First-principles data

According to PBEsol ΔSCF on r2SCAN+rVV10 geometries, a surface Al atom (bonded to 3 O, and to Cl of the adsorbate; 0.4 Å above the adsorbate-free surface's top heavy atom; one of 3 alike) beside reacted NbCl5 (split into Cl4Nb (on Al and O) and Cl (on Al)) on clean α-Al2O3(0001) (adsorption density 0.73 nm⁻²) (remark: its lab check passed, but had no case like this; other products may be lower) has a ΔEB(Al 2p3/2) relative to the substrate line of 0.36 eV.

According to PBEsol, hexagonal Y3Ni7B2 (space group P6_3/mmc, hexagonal) (r²SCAN geometry) has a ρ₀λ product along a (constant mean free path approximation) of 20.7 ×10⁻¹⁶ Ω m², a ρ₀λ product along c (constant mean free path approximation) of 19.0 ×10⁻¹⁶ Ω m² and a resistivity × mean free path (constant MFP, based on direction-averaged conductivity) of 20.1 ×10⁻¹⁶ Ω m².

At the PBEsol on HSE06 geometries level, the In–vacancy pair in elemental silicon (Si) (charge -2, spin 1/2, about C2h symmetry, nucleus: Si with 3 Si at 2.34 to 2.38 Å and 1 In at 2.81 Å, 3.76 Å from the atom with the most spin, mean of 2 alike) shows a net spin within the atom's Voronoi cell of 0.034 electrons.

At the r2SCAN+rVV10 level, atomic S adsorbed on a free monolayer of MoS2 (coverage 0.72 per nm²) shows a shortest adsorbate S–surface S bond length of 1.93 angstrom.

At the BEEF-vdW on rescaled rev-vdW-DF2 geometries level, the P_Nb defect 1.2 Å beneath the Si-terminated (10-12) surface of NbSi2 (P displaced from the lattice site after relaxation) (remark: the same calculation in rev-vdW-DF2 missed its lab check on pure metals; reference state: metastable, as a structure with a displaced host atom lies lower) shows a segregation energy E_seg with respect to the same type of site at a depth of 4.1 Å (negative if this site is favoured) of -2.02 eV.

According to HSE06-D3(BJ)//r2SCAN+rVV10, the reaction Hf(NMe2)4 → HfC8H24N4(H)* (in which the surface's O-H bond parts, with what it took from the surface in brackets; Hf(NMe2)4 = tetrakis(dimethylamido)hafnium) at a full inhibitor layer of trimethoxy(propyl)silane (bound by Si(nPr)(OMe)3 + H* → SiC5H13O2* + CH4O; 2.5 per nm²), less one molecule per cell, on amorphous HfO2 with 6.7 OH per nm² (1.19 nm² cell) (remark: not checked against measurements; one patch of a glass that a learned potential made) has an energy of the transition state with respect to the separated reactants of -0.47 eV, an energy barrier with respect to the adsorbed state of 0.55 eV, an inhibitor-induced shift in transition-state energy (inhibited minus uninhibited surface, each at its best site) of 2.00 eV and a reaction energy from the separated reactants to the adsorbed products of -0.91 eV.

According to ωB97M-V//ωB97X-D3(BJ), the product complex of the gas-phase silylation IrCl3 + Si2H6 → Ir(SiH3)Cl2 + SiH3Cl (triplet) (remark: not checked against measurements; strong spin-orbit coupling is left out) has a 298 K enthalpy referenced to the isolated reactants of -204.5 kJ mol⁻¹.

At the HSE06 level, wurtzite ZnO doped with 16.7% Mg on the cation sites (fully relaxed, single Zn40Mg8O48 SQS, single domain) (remark: not checked against measurements) shows an e33 of 1.23 C/m², an e31 of -0.58 C/m², an e15 of -0.43 C/m² and an e31,f of -1.18 C/m².